Relaxed structures from a DFT study of these cases:
- a Si dangling bond (backed by three Si) with N in place of the Si near the interface of SiO2 on Si(001)
- a Si dangling bond (backed by three Si) near the interface of SiO2 on Si(001)

They can include metastable forms and reference structures, such as a clean host or a free molecule. Learned potentials proposed many of the starting structures, and made any amorphous part.

A periodic cell (H5NO86Si165, charge +2), relaxed in r2SCAN:
257
Lattice="12.1738 0 0 0 12.1738 0 -0.3008 0.1299 29.8115" pbc="T T T"
O 0.972 8.274 0.038
O 6.01 6.05 0.118
Si 9.46 11.159 0.122
O 3.841 1.533 0.236
Si 2.445 8.969 0.394
Si 2.25 1.119 0.512
Si 4.503 5.562 0.611
Si 11.755 7.529 0.601
O 10.491 10 0.569
Si 7.177 10.541 0.615
Si 5.375 1.967 0.727
Si 7.509 6.594 0.652
O 9.916 0.278 0.975
Si 9.954 3.359 1.067
N 11.764 3.871 1.271
Si 2.307 11.062 1.672
Si 3.505 7.332 1.827
Si 6.127 0.052 1.909
Si 0.843 2.655 1.874
Si 12.005 5.574 1.87
Si 7.224 8.561 1.936
Si 8.512 4.968 2.045
Si 10.956 9.297 1.989
Si 4.808 3.764 2.096
Si 9.73 1.342 2.206
Si 4.176 11.548 3.119
Si 2.821 3.174 3.241
Si 1.703 6.526 3.168
Si 5.33 7.986 3.227
Si 0.552 10.363 3.17
Si 7.826 0.687 3.398
Si 6.687 4.271 3.379
Si 9.047 9.056 3.355
Si 11.594 1.718 3.496
Si 10.266 5.566 3.453
Si 3.505 1.227 4.5
Si 1.14 8.469 4.513
Si 6.016 6.161 4.634
Si 4.758 9.79 4.616
Si 10.87 3.642 4.718
Si 2.352 4.903 4.727
Si 8.461 10.958 4.657
Si -0.02 12.042 4.742
Si 7.215 2.465 4.773
Si 9.662 7.343 4.816
Si 2.94 9.107 5.947
Si 1.795 0.578 6.015
Si 5.309 1.832 5.972
Si 4.214 5.504 6.017
Si 11.548 7.961 6.032
Si 6.6 10.361 5.99
Si 9.058 3.052 6.091
Si 0.52 4.278 6.057
Si 7.804 6.715 6.077
Si 10.266 11.538 6.052
Si 5.975 12.193 7.35
Si 9.67 1.208 7.407
Si 1.147 2.422 7.371
Si 4.772 3.654 7.371
Si 8.423 4.88 7.428
Si -0.073 6.113 7.399
Si 3.581 7.327 7.371
Si 7.206 8.556 7.407
Si 10.892 9.744 7.427
Si 2.376 10.928 7.367
Si 7.807 0.624 8.722
Si 11.494 1.84 8.747
Si 2.961 3.051 8.736
Si 1.766 6.7 8.741
Si 4.175 11.552 8.737
Si 6.595 4.248 8.758
Si 10.273 5.501 8.755
Si 5.395 7.919 8.765
Si 9.046 9.129 8.769
Si 0.541 10.383 8.756
Si 3.566 1.221 10.092
Si 7.228 2.438 10.115
Si 10.897 3.673 10.111
Si 2.372 4.873 10.108
Si 5.986 6.073 10.128
Si 9.632 7.289 10.129
Si 1.132 8.528 10.08
Si 4.791 9.751 10.112
Si 8.431 10.985 10.091
Si -0.068 12.212 10.118
Si 5.389 1.827 11.448
Si 11.481 7.909 11.45
Si 2.946 9.12 11.443
Si 10.25 11.617 11.447
Si 1.743 0.648 11.485
Si 9.062 3.084 11.465
Si 0.573 4.257 11.474
Si 4.175 5.471 11.517
Si 7.817 6.658 11.511
Si 6.608 10.382 11.463
Si 10.83 9.754 12.747
Si 9.68 1.283 12.824
Si -0.033 6.087 12.801
Si 3.534 7.324 12.843
Si 7.183 8.531 12.779
Si 2.333 10.947 12.766
Si 5.997 12.209 12.831
Si 1.189 2.468 12.899
Si 4.805 3.62 12.854
Si 8.443 4.844 12.917
Si 8.988 9.188 14.119
Si 0.484 10.314 14.093
Si 4.133 11.54 14.136
Si 7.826 0.737 14.164
Si 11.493 1.894 14.214
Si 10.363 5.491 14.195
Si 5.372 7.962 14.177
Si 3.053 2.998 14.296
Si 6.584 4.207 14.287
Si 1.739 6.675 14.257
Si 9.719 7.389 15.417
Si 8.362 11.051 15.433
Si -0.107 12.146 15.421
Si 5.973 6.145 15.492
Si 1.041 8.527 15.543
Si 4.769 9.771 15.546
Si 3.593 1.087 15.636
Si 2.513 4.877 15.612
Si 10.929 3.699 15.651
Si 7.147 2.376 15.758
Si 7.945 6.586 16.674
Si 10.269 11.433 16.731
Si 1.768 0.099 16.816
Si 2.819 9.339 16.833
Si 6.433 10.922 16.791
Si 8.889 3.54 16.902
Si 11.238 8.45 16.906
Si 5.534 1.04 17.018
Si 0.689 4.318 16.954
Si 4.314 5.561 17.04
O 8.293 5.057 17.12
O 10.733 9.95 17.247
O 2.31 10.809 17.316
O 0.407 5.782 17.607
H 4.802 4.325 17.723
H 10.021 0.14 17.902
O 7.847 7.622 17.921
O 1.257 0.764 18.205
O 1.048 3.346 18.21
O 3.058 8.404 18.159
O 6.893 10.155 18.174
O 9.217 3.088 18.436
O 11.324 7.826 18.402
Si 4.141 7.294 18.676
Si 7.028 8.677 18.835
Si 11.706 6.327 18.858
O 10.374 5.436 18.971
O 5.531 8.082 18.953
Si 1.584 2.084 19.069
Si 4.608 1.334 19.23
O 3.197 2.178 19.245
Si 9.665 4.131 19.612
O 4.327 12.006 19.809
O 3.707 6.72 20.146
O 5.637 2.127 20.193
O 0.407 6.326 20.189
O 7.829 8.822 20.219
O 8.393 4.643 20.432
O 0.786 1.962 20.466
O 10.761 3.394 20.498
H 2.121 11.024 20.588
O 6.06 5.732 20.794
O 8.018 1.488 21.101
H 2.394 7.994 21.12
O 8.703 11.153 21.15
Si 3.453 11.386 21.064
O 10.594 0.865 21.193
Si 11.54 2.189 21.213
Si 4.695 6.354 21.408
Si 6.561 2.037 21.523
Si 7.261 4.936 21.527
Si 8.107 9.705 21.555
Si 9.105 0.441 21.69
Si 0.524 6.949 21.678
O 4.183 10.084 21.684
O 1.681 8.069 21.763
O 6.717 3.53 22.122
O 11.294 7.634 22.069
O 3.356 0.355 22.207
O 5.046 7.697 22.219
O 3.989 5.235 22.325
O 6.699 9.825 22.324
O 9.175 9.027 22.535
O 5.869 1.079 22.639
O 0.794 5.687 22.65
Si 5.215 9.258 22.603
O 11.8 2.678 22.73
O 7.774 5.854 22.757
Si 4.345 1.139 23.212
O 3.895 2.684 23.175
O 9.975 4.591 23.181
Si 10.373 8.232 23.241
O 9 0.524 23.308
Si 3.865 4.23 23.59
Si 11.002 3.535 23.849
Si 8.949 5.65 23.854
O 9.719 7.039 24.132
Si 1.076 5.319 24.189
O 11.272 9.155 24.229
O 4.963 9.436 24.202
O 2.449 4.5 24.306
O 11.311 0.263 24.428
Si 9.861 0.952 24.601
O 4.265 0.454 24.685
O 10.089 2.543 24.735
O -0.103 4.351 24.748
O 5.039 4.517 24.675
O 1.71 12.018 24.949
O 1.147 6.681 25.041
O 8.368 5.067 25.239
O 4.864 7.062 25.167
Si 5.435 8.54 25.471
O 7.056 8.576 25.646
Si 0.229 12.182 25.578
Si 3.091 0.14 25.754
Si 11.173 9.408 25.834
Si 4.962 5.612 25.863
O 9.15 0.482 25.957
O 9.582 9.47 26.111
O -0.239 10.781 26.281
O 0.311 1.35 26.534
Si 1.114 7.416 26.474
O 2.246 8.576 26.482
O 11.857 8.167 26.643
O 2.91 1.466 26.686
Si 7.79 5.069 26.738
Si 8.071 9.346 26.651
O 3.67 5.281 26.759
O 6.286 5.654 26.776
O 3.295 11.066 26.763
O 4.799 9.017 26.889
O 7.489 10.849 26.876
Si 3.303 9.526 27.246
O 7.64 3.573 27.316
Si 8.431 12.11 27.269
Si 1.55 1.99 27.399
O 1.707 3.61 27.603
O 1.394 6.271 27.613
O 8.762 5.977 27.668
Si 2.466 5.049 27.795
O 7.605 1.091 28.034
O 8.165 8.554 28.065
O 9.491 11.559 28.369
Si 7.612 2.605 28.597
Si 8.744 7.196 28.745
O 1.303 1.282 28.842
O 2.99 9.402 28.84
H 6.082 10.446 29.192
O 3.168 5.163 29.265
O 10.275 7.432 29.286
O 8.96 3.025 29.435
O 6.209 2.665 29.467

A periodic cell (H5NO86Si165), relaxed in r2SCAN:
257
Lattice="12.1738 0 0 0 12.1738 0 -0.3008 0.1299 29.8115" pbc="T T T"
O 0.965 8.281 0.031
O 6.007 6.057 0.107
Si 9.441 11.156 0.129
O 3.826 1.532 0.216
Si 2.437 8.981 0.409
Si 2.236 1.12 0.52
Si 4.502 5.569 0.624
Si 11.751 7.533 0.607
O 10.481 10.004 0.566
Si 7.161 10.539 0.627
Si 5.357 1.968 0.732
Si 7.502 6.596 0.664
O 9.9 0.285 0.961
Si 9.946 3.361 1.068
N 11.751 3.875 1.259
Si 2.296 11.072 1.665
Si 3.499 7.341 1.817
Si 6.114 0.061 1.902
Si 0.839 2.658 1.867
Si 11.999 5.575 1.865
Si 7.216 8.56 1.936
Si 8.508 4.968 2.043
Si 10.95 9.3 1.99
Si 4.804 3.765 2.085
Si 9.72 1.348 2.199
Si 4.167 11.553 3.123
Si 2.814 3.176 3.24
Si 1.698 6.529 3.167
Si 5.322 7.99 3.233
Si 0.543 10.369 3.17
Si 7.819 0.695 3.392
Si 6.677 4.277 3.378
Si 10.26 5.574 3.45
Si 9.041 9.06 3.357
Si 11.585 1.724 3.486
Si 3.496 1.23 4.493
Si 1.13 8.471 4.503
Si 6.016 6.165 4.626
Si 4.748 9.794 4.61
Si 8.449 10.965 4.647
Si 10.864 3.648 4.706
Si 2.356 4.909 4.716
Si -0.03 12.05 4.735
Si 7.207 2.474 4.764
Si 9.66 7.349 4.813
Si 2.93 9.113 5.944
Si 1.789 0.586 6.009
Si 5.303 1.837 5.965
Si 0.516 4.286 6.045
Si 4.21 5.517 6.015
Si 11.542 7.969 6.033
Si 6.593 10.367 5.988
Si 10.258 11.546 6.045
Si 9.05 3.06 6.084
Si 7.797 6.724 6.074
Si 5.966 12.197 7.342
Si 9.662 1.217 7.397
Si 1.141 2.433 7.361
Si 4.77 3.663 7.359
Si 8.42 4.889 7.42
Si -0.073 6.119 7.391
Si 3.577 7.335 7.367
Si 7.202 8.562 7.402
Si 10.883 9.752 7.423
Si 2.361 10.934 7.359
Si 7.804 0.629 8.716
Si 11.49 1.845 8.738
Si 2.954 3.063 8.728
Si 10.266 5.511 8.748
Si 1.758 6.711 8.739
Si 4.17 11.555 8.729
Si 6.587 4.257 8.751
Si 5.388 7.932 8.761
Si 9.04 9.136 8.767
Si 0.535 10.39 8.754
Si -0.077 0.045 10.115
Si 3.556 1.229 10.079
Si 7.222 2.446 10.106
Si 10.893 3.681 10.102
Si 2.37 4.884 10.105
Si 5.981 6.083 10.125
Si 9.631 7.295 10.132
Si 1.122 8.537 10.083
Si 4.781 9.757 10.111
Si 8.423 10.991 10.09
Si 5.382 1.831 11.44
Si 2.943 9.129 11.438
Si 10.249 11.618 11.447
Si 1.742 0.654 11.479
Si 9.054 3.092 11.459
Si 0.562 4.268 11.468
Si 4.163 5.486 11.515
Si 7.808 6.666 11.504
Si 11.475 7.917 11.451
Si 6.604 10.385 11.458
Si 9.672 1.289 12.817
Si 4.799 3.627 12.844
Si -0.042 6.092 12.808
Si 7.178 8.536 12.785
Si 10.822 9.758 12.761
Si 2.324 10.952 12.766
Si 5.987 12.212 12.825
Si 1.18 2.476 12.89
Si 8.437 4.853 12.915
Si 3.523 7.338 12.851
Si 8.981 9.187 14.115
Si 0.489 10.317 14.086
Si 4.131 11.543 14.131
Si 7.82 0.739 14.157
Si 11.488 1.895 14.21
Si 10.347 5.501 14.187
Si 5.364 7.968 14.166
Si 3.043 3.005 14.286
Si 6.569 4.216 14.277
Si 1.727 6.688 14.25
Si 9.708 7.392 15.437
Si 8.359 11.056 15.432
Si -0.11 12.145 15.417
Si 5.967 6.154 15.493
Si 3.581 1.093 15.627
Si 10.916 3.703 15.641
Si 2.496 4.883 15.605
Si 1.038 8.538 15.559
Si 4.764 9.773 15.551
Si 7.141 2.382 15.747
Si 7.932 6.584 16.659
Si 10.269 11.43 16.72
Si 1.764 0.098 16.807
Si 2.818 9.348 16.819
Si 6.432 10.919 16.777
Si 8.878 3.545 16.89
Si 0.677 4.316 16.935
Si 11.237 8.453 16.889
Si 5.528 1.039 16.999
Si 4.295 5.568 17.023
O 8.282 5.056 17.136
O 10.721 9.95 17.259
O 2.312 10.817 17.324
O 0.397 5.774 17.606
H 4.784 4.345 17.73
H 10.021 0.144 17.887
O 7.833 7.613 17.924
O 1.253 0.761 18.204
O 1.038 3.348 18.203
O 3.051 8.42 18.166
O 6.882 10.155 18.174
O 9.214 3.091 18.431
O 11.328 7.833 18.399
Si 4.129 7.3 18.658
Si 11.699 6.335 18.844
Si 7.017 8.674 18.822
O 10.364 5.449 18.984
O 5.521 8.08 18.969
Si 1.577 2.086 19.054
Si 4.604 1.339 19.204
O 3.189 2.179 19.249
Si 9.655 4.137 19.599
O 4.33 12.015 19.81
O 3.695 6.722 20.137
O 5.628 2.131 20.183
O 0.399 6.324 20.183
O 7.817 8.823 20.215
O 8.384 4.639 20.434
O 0.776 1.968 20.457
O 10.742 3.398 20.501
H 2.121 11.021 20.58
O 6.052 5.735 20.796
O 8.008 1.488 21.102
H 2.381 7.98 21.088
Si 3.451 11.394 21.052
O 10.586 0.868 21.194
Si 11.532 2.195 21.202
O 8.696 11.154 21.151
Si 4.683 6.361 21.393
Si 6.548 2.039 21.512
Si 7.252 4.935 21.523
Si 8.1 9.702 21.544
Si 9.097 0.443 21.688
Si 0.52 6.946 21.666
O 4.183 10.097 21.686
O 1.69 8.053 21.755
O 6.705 3.53 22.119
O 11.296 7.642 22.065
O 3.339 0.358 22.202
O 5.036 7.701 22.214
O 3.979 5.242 22.318
O 6.698 9.822 22.328
O 9.171 9.027 22.526
O 5.856 1.08 22.63
O 0.779 5.686 22.647
Si 5.21 9.261 22.599
O 11.794 2.68 22.723
O 7.765 5.85 22.759
Si 4.332 1.142 23.203
O 3.886 2.688 23.169
O 9.967 4.59 23.182
Si 10.368 8.234 23.233
O 8.995 0.524 23.308
Si 3.859 4.236 23.58
Si 10.997 3.534 23.844
Si 8.941 5.649 23.855
O 9.715 7.039 24.123
Si 1.068 5.321 24.185
O 11.263 9.158 24.225
O 4.956 9.437 24.199
O 2.441 4.502 24.296
O 11.308 0.263 24.423
Si 9.857 0.949 24.6
O 4.255 0.457 24.676
O 10.086 2.541 24.731
O -0.11 4.35 24.744
O 5.032 4.522 24.665
O 1.704 12.014 24.944
O 1.141 6.684 25.035
O 8.365 5.072 25.243
O 4.854 7.064 25.16
Si 5.427 8.541 25.47
O 7.049 8.577 25.641
Si 0.224 12.183 25.577
Si 3.085 0.138 25.75
Si 11.164 9.406 25.832
Si 4.953 5.615 25.858
O 9.153 0.476 25.956
O 9.574 9.465 26.104
O -0.247 10.781 26.276
O 0.309 1.351 26.527
Si 1.111 7.414 26.474
O 2.243 8.574 26.476
O 11.853 8.166 26.634
O 2.904 1.464 26.678
Si 7.784 5.076 26.745
O 3.659 5.278 26.747
Si 8.063 9.346 26.652
O 6.279 5.662 26.764
O 3.292 11.06 26.75
O 4.791 9.015 26.886
O 7.482 10.852 26.859
O 7.625 3.579 27.313
Si 3.296 9.524 27.253
Si 8.422 12.111 27.27
Si 1.547 1.985 27.407
O 1.707 3.606 27.599
O 1.389 6.264 27.602
O 8.753 5.987 27.668
Si 2.467 5.046 27.801
O 7.595 1.1 28.013
O 8.155 8.555 28.061
O 9.473 11.552 28.368
Si 7.597 2.61 28.601
O 1.296 1.267 28.836
Si 8.737 7.201 28.761
O 2.977 9.405 28.837
H 6.082 10.442 29.192
O 3.172 5.167 29.259
O 10.273 7.444 29.278
O 8.949 3.028 29.425
O 6.192 2.663 29.454

A periodic cell (H5NO86Si165, charge +1, net moment 1 μB), relaxed in r2SCAN:
257
Lattice="12.1738 0 0 0 12.1738 0 -0.3008 0.1299 29.8115" pbc="T T T"
O 0.972 8.281 0.036
O 6.011 6.057 0.114
Si 9.454 11.161 0.127
O 3.837 1.536 0.227
Si 2.444 8.979 0.404
Si 2.246 1.123 0.518
Si 4.506 5.569 0.62
Si 11.756 7.535 0.605
O 10.489 10.006 0.569
Si 7.172 10.543 0.623
Si 5.37 1.971 0.731
Si 7.509 6.598 0.659
O 9.91 0.285 0.97
Si 9.953 3.363 1.069
N 11.76 3.877 1.267
Si 2.304 11.071 1.67
Si 3.505 7.34 1.823
Si 6.124 0.06 1.906
Si 0.844 2.659 1.871
Si 12.004 5.578 1.869
Si 7.223 8.564 1.937
Si 8.513 4.971 2.046
Si 10.956 9.301 1.991
Si 4.809 3.767 2.091
Si 9.728 1.348 2.204
Si 4.174 11.553 3.122
Si 2.821 3.178 3.242
Si 1.703 6.531 3.169
Si 5.328 7.991 3.231
Si 0.55 10.369 3.172
Si 7.825 0.694 3.396
Si 6.684 4.277 3.38
Si 9.046 9.061 3.357
Si 11.592 1.724 3.492
Si 10.266 5.573 3.453
Si 3.503 1.231 4.497
Si 1.137 8.472 4.509
Si 6.017 6.166 4.631
Si 4.755 9.795 4.614
Si 10.868 3.647 4.713
Si 2.355 4.908 4.722
Si 8.457 10.964 4.654
Si -0.023 12.049 4.74
Si 7.212 2.472 4.77
Si 9.662 7.349 4.816
Si 2.937 9.113 5.946
Si 1.794 0.584 6.013
Si 5.308 1.837 5.97
Si 4.213 5.513 6.017
Si 11.547 7.968 6.034
Si 6.598 10.367 5.99
Si 10.264 11.545 6.05
Si 9.056 3.058 6.089
Si 0.52 4.284 6.052
Si 7.802 6.722 6.077
Si 5.972 12.197 7.347
Si 9.667 1.215 7.403
Si 1.145 2.43 7.367
Si 4.772 3.661 7.366
Si 8.422 4.887 7.425
Si -0.072 6.118 7.396
Si 3.58 7.333 7.37
Si 7.205 8.561 7.405
Si 10.889 9.751 7.426
Si 2.369 10.933 7.364
Si 7.806 0.629 8.72
Si 11.493 1.845 8.744
Si 2.958 3.06 8.733
Si 1.763 6.708 8.741
Si 4.173 11.556 8.734
Si 6.592 4.255 8.756
Si 10.271 5.509 8.752
Si 5.393 7.928 8.764
Si 9.044 9.135 8.769
Si 0.539 10.389 8.756
Si -0.072 0.044 10.117
Si 3.562 1.227 10.086
Si 7.226 2.444 10.112
Si 10.896 3.68 10.108
Si 2.372 4.881 10.107
Si 5.984 6.08 10.127
Si 9.632 7.294 10.131
Si 1.127 8.535 10.082
Si 4.787 9.756 10.112
Si 8.428 10.99 10.091
Si 5.386 1.832 11.445
Si 2.945 9.127 11.441
Si 10.25 11.621 11.448
Si 1.743 0.654 11.483
Si 9.059 3.09 11.463
Si 0.569 4.265 11.472
Si 4.17 5.481 11.517
Si 7.813 6.665 11.508
Si 11.479 7.915 11.451
Si 6.606 10.386 11.461
Si 9.677 1.288 12.822
Si 4.803 3.626 12.85
Si -0.037 6.093 12.805
Si 3.53 7.333 12.847
Si 7.181 8.536 12.782
Si 10.827 9.758 12.754
Si 2.329 10.952 12.766
Si 5.993 12.214 12.829
Si 1.185 2.475 12.896
Si 8.441 4.851 12.917
Si 8.986 9.191 14.118
Si 0.487 10.319 14.091
Si 4.133 11.544 14.134
Si 7.824 0.741 14.161
Si 11.491 1.898 14.213
Si 10.356 5.499 14.192
Si 5.369 7.968 14.172
Si 3.049 3.005 14.292
Si 6.578 4.215 14.284
Si 1.734 6.684 14.255
Si 9.714 7.394 15.427
Si 8.361 11.056 15.433
Si -0.108 12.149 15.42
Si 5.972 6.153 15.494
Si 4.767 9.775 15.549
Si 3.588 1.093 15.632
Si 10.924 3.704 15.648
Si 2.506 4.884 15.61
Si 1.041 8.536 15.551
Si 7.145 2.382 15.754
Si 7.94 6.589 16.668
Si 10.27 11.435 16.726
Si 1.767 0.102 16.812
Si 2.819 9.347 16.827
Si 6.434 10.924 16.785
Si 8.885 3.546 16.898
Si 0.685 4.32 16.945
Si 11.239 8.455 16.898
Si 5.532 1.043 17.01
Si 4.306 5.569 17.033
O 8.289 5.06 17.13
O 10.729 9.953 17.253
O 2.312 10.816 17.321
O 0.404 5.782 17.607
H 4.795 4.34 17.728
H 10.022 0.145 17.895
O 7.841 7.621 17.924
O 1.257 0.766 18.206
O 1.045 3.35 18.207
O 3.056 8.415 18.163
O 6.889 10.158 18.174
O 9.217 3.093 18.435
O 11.328 7.833 18.4
Si 4.136 7.301 18.669
Si 7.024 8.679 18.83
Si 11.705 6.334 18.852
O 10.372 5.446 18.978
O 5.527 8.085 18.963
Si 1.582 2.088 19.063
Si 4.608 1.34 19.219
O 3.195 2.182 19.248
Si 9.662 4.138 19.606
O 4.331 12.013 19.811
O 3.702 6.726 20.144
O 5.635 2.132 20.189
O 0.406 6.33 20.187
O 7.825 8.827 20.218
O 8.39 4.646 20.433
O 0.783 1.969 20.462
O 10.752 3.4 20.501
H 2.123 11.027 20.586
O 6.058 5.738 20.796
O 8.016 1.493 21.103
H 2.394 7.991 21.106
Si 3.454 11.394 21.06
O 10.593 0.87 21.195
Si 11.538 2.196 21.209
O 8.701 11.158 21.152
Si 4.691 6.361 21.403
Si 6.557 2.042 21.519
Si 7.259 4.939 21.526
Si 8.105 9.708 21.551
Si 9.104 0.447 21.691
Si 0.526 6.953 21.672
O 4.185 10.094 21.687
O 1.69 8.067 21.758
O 6.713 3.534 22.122
O 11.299 7.643 22.068
O 3.351 0.36 22.207
O 5.043 7.702 22.219
O 3.986 5.242 22.323
O 6.7 9.827 22.327
O 9.176 9.032 22.531
O 5.866 1.083 22.636
O 0.791 5.692 22.649
Si 5.215 9.264 22.604
O 11.8 2.683 22.728
O 7.772 5.856 22.759
Si 4.342 1.144 23.209
O 3.894 2.69 23.174
O 9.973 4.594 23.182
Si 10.374 8.238 23.238
O 9.001 0.528 23.31
Si 3.865 4.236 23.587
Si 11.002 3.539 23.848
Si 8.947 5.653 23.855
O 9.72 7.043 24.127
Si 1.075 5.325 24.188
O 11.27 9.161 24.228
O 4.962 9.441 24.202
O 2.447 4.504 24.302
O 11.313 0.267 24.427
Si 9.863 0.955 24.602
O 4.264 0.459 24.683
O 10.092 2.547 24.735
O -0.104 4.356 24.747
O 5.038 4.524 24.672
O 1.711 12.02 24.948
O 1.148 6.687 25.039
O 8.369 5.074 25.242
O 4.862 7.067 25.166
Si 5.434 8.545 25.473
O 7.056 8.581 25.645
Si 0.23 12.186 25.579
Si 3.091 0.143 25.754
Si 11.172 9.411 25.834
Si 4.96 5.617 25.863
O 9.156 0.483 25.958
O 9.581 9.471 26.109
O -0.24 10.785 26.28
O 0.313 1.355 26.532
Si 1.116 7.42 26.476
O 2.248 8.579 26.481
O 11.859 8.17 26.64
O 2.911 1.469 26.683
Si 7.79 5.077 26.743
Si 8.07 9.35 26.653
O 3.667 5.283 26.755
O 6.285 5.661 26.772
O 3.297 11.068 26.759
O 4.799 9.021 26.89
O 7.489 10.854 26.869
O 7.636 3.58 27.316
Si 3.303 9.529 27.252
Si 8.43 12.114 27.271
Si 1.552 1.992 27.405
O 1.71 3.611 27.604
O 1.394 6.271 27.609
O 8.761 5.986 27.669
Si 2.47 5.052 27.8
O 7.603 1.099 28.025
O 8.163 8.558 28.065
O 9.485 11.559 28.37
Si 7.607 2.611 28.6
O 1.303 1.277 28.84
Si 8.743 7.202 28.755
O 2.987 9.408 28.841
H 6.085 10.447 29.194
O 3.173 5.169 29.264
O 10.277 7.442 29.283
O 8.957 3.03 29.432
O 6.204 2.667 29.462
